First-principles data

Within PET-OMAD-S+D3(BJ) (machine-learned potential), normal spinel magnesium orthostannate (Fd-3m) is found to have a cell volume per atom of 11.1 Å^3/atom.

Within PBEsol, hexagonal chromium disilicide (+1.2% uniaxial strain along [0001]) is found to have a lowest zone-centre optic mode frequency (negative when imaginary) of 204.6 cm-1.

Within PET-OMat-S (machine-learned potential), Nb2CN (P4/mmm) (+4.5% uniaxial strain along [100]) is found to have a cell volume per atom of 11.4 Å^3/atom.

W4S3Se5 (P3m1) (P3m1 order with 30% unlike pairs) was studied in r²SCAN (remark: doubtful: it includes the strain energy of another functional's geometry), where its formation energy equals -0.69 eV/atom.

A sheet of Ge2SSe (+2% biaxial strain in its plane) was studied in PBE, where its E_strained − E_unstrained equals 4.737 meV atom⁻¹ and its mean in-plane stress (σ_xx + σ_yy)/2 (negative in compression) equals 0.854 N/m.

Within PBE, GeSi2O6 (C2) (+2% biaxial strain in the (001) plane, other dimensions held) is found to have an E_strained − E_unstrained of 2.179 meV atom⁻¹ and a direction-averaged in-plane stress σ_ip (positive for tension) of 1.568 GPa.

Within SevenNet-l3i5 (machine-learned potential), PtNi3Ge2Si2 (Pm) is found to have a cell volume per atom of 13.7 Å^3/atom.

SnAl2 (Immm) (-0.8% biaxial strain in the (010) plane) was studied in PET-OMAD-S (machine-learned potential), where its E_strained − E_unstrained equals 0.703 meV atom⁻¹ and its direction-averaged in-plane stress σ_ip (positive for tension) equals -0.691 GPa.